Computed values

When orthorhombic Cd3N4W (space group Pmn21) is calculated with HSE06, the magnetic moment is 0.00 μB per atom.

We ran r²SCAN on rhombohedral Fe2Pd3 (space group R-3m) and found that its magnetic moment is 1.44 μB per atom.

When stannite Cu2SiTe4Zn is calculated with HSEsol, the magnetic moment is 0.00 μB per atom.

We ran r²SCAN on tetragonal Cd3MoN4 (space group I-42m) and found that its magnetic moment is 0.00 μB per atom.

When hexagonal Mg3Sc2Si3 (space group P63/mcm) is calculated with r²SCAN, the magnetic moment is 0.00 μB per atom.

We ran r²SCAN on orthorhombic MgS3Zn2 (space group Cmc21) and found that its magnetic moment is 0.00 μB per atom.

When ZnBe8(SeO5)(SeO4)8 (space group P1) is calculated with HSE06, the magnetic moment is 0.00 μB per atom.

We ran r²SCAN on CsNdIr4Si4 (space group P4/mmm) (remark: 4f moments left out) and found that its magnetic moment is 0.00 μB per atom.

We ran r²SCAN on Cd2Sn7Te10 (space group P-3m1) and found that its magnetic moment is 0.00 μB per atom.

When tetragonal GeSi7 (space group I-42m) is calculated with HSE06, the magnetic moment is 0.00 μB per atom.

We ran r²SCAN on orthorhombic Cu4Pt7Ti3 (space group Cmmm) and found that its magnetic moment is 0.00 μB per atom.

When orthorhombic CsP2RbSn2 (space group Pmc21) is calculated with r²SCAN, the magnetic moment is 0.00 μB per atom.

We ran r²SCAN on rhombohedral O4PbZn2 (space group R-3) and found that its magnetic moment is 0.00 μB per atom.

When CuMg2InTe4 (space group I-42m) is calculated with r²SCAN, the magnetic moment is 0.00 μB per atom.

We ran r²SCAN on tetragonal Cd2STe (space group I-42d) and found that its magnetic moment is 0.00 μB per atom.

When La2Pd (space group Fd-3m) is calculated with r²SCAN, the magnetic moment is 0.00 μB per atom.

When cubic Ga2NSc6 (space group Fm-3m) is calculated with r²SCAN (remark: the magnetic order is undecided), the magnetic moment is 0.12 μB per atom.

We ran r²SCAN on cubic AlNi2Zn (space group Fm-3m) and found that its magnetic moment is 0.00 μB per atom.

We ran r2SCAN+rVV10 on Cd2SnGeN4 (space group I-4) and found that its magnetic moment is 0.00 μB per atom.

We ran r²SCAN on Mg8Rh5 (space group Fd-3m) and found that its magnetic moment is 0.00 μB per atom.

We ran r²SCAN on rhombohedral NaNbO3 (space group R3c) and found that its magnetic moment is 0.00 μB per atom.

When orthorhombic MoO6Tl2 (space group Aea2) is calculated with r²SCAN, the magnetic moment is 0.00 μB per atom.

When monoclinic Al3Ga5GeO14 (space group Cm) is calculated with r²SCAN, the magnetic moment is 0.00 μB per atom.

We ran r²SCAN on CaMnC (space group P4/mmm) and found that its magnetic moment is 0.00 μB per atom.

We ran r²SCAN on Dy2Hf2O7 pyrochlore (remark: 4f moments left out) and found that its magnetic moment is 0.00 μB per atom.

We ran r²SCAN on tetragonal CuN36Ti35 (space group P4/mmm) and found that its magnetic moment is 0.00 μB per atom.

When Ca7Zn16SiSb16 (space group C2/m) is calculated with HSEsol, the magnetic moment is 0.00 μB per atom.

We ran r2SCAN+rVV10 on SnGe4Si3 (space group Amm2) and found that its magnetic moment is 0.00 μB per atom.

When Hf3Ta2C5 (space group Immm) is calculated with r²SCAN, the magnetic moment is 0.00 μB per atom.

When cubic F3O4SSb (space group P213) is calculated with r2SCAN+rVV10, the magnetic moment is 0.00 μB per atom.

We ran r2SCAN+rVV10 on rhombohedral AsLiNaO6Sb (space group R3) and found that its magnetic moment is 0.00 μB per atom.

We ran r2SCAN+rVV10 on LaAlN2 (space group P3121) and found that its magnetic moment is 0.00 μB per atom.